Calculated properties

Crystal; Space group; System; Method; Remark; Result
Sn2Hg4Se5Te; P3m1; -; hybrid DFT (HSE06); -; calculated band gap E_g 0.0 eV
HfTi3N2; Imma; -; DFT (LDA); -; mean atomic volume 13 Å^3/atom
Si2Sn; P4/nmm; -; DFT-PBEsol; -; resistivity ρ at 300 K 16 uOhm cm
FeBiTe; P21/c; -; DFT-PBEsol; doubtful: the cells may differ in a second way, such as a distortion that only some of them made, so their differences needn't come from the stated change; lowest zone-centre optic mode frequency (negative when imaginary) 64.06 cm⁻¹
Zr-Nb compound ZrNb5; Cmmm; -; DFT (r2SCAN); -; "density of states within about 0.2 eV of the Fermi energy 1.504 states/eV per atom; orientationally averaged unscreened plasma frequency 6.415 eV; bulk resistivity × MFP, directional mean 5.668 10⁻¹⁶ Ω m²"
Ti3Co2Ga; P4/mmm; -; MS-B86bl; -; ΔH_f -0.4 eV per atom
CdZn4SeTe4; R3m; +1.2% biaxial strain in the (10-10) plane; DFT (r2SCAN); without LO-TO splitting; top zone-centre optical mode 215 cm⁻¹
strontium indium oxide (Sr3InO); Pm-3m; biaxially strained by +2% in the (001) plane, cell otherwise fixed; HSE03; without LO-TO splitting; top zone-centre optical mode 218 cm⁻¹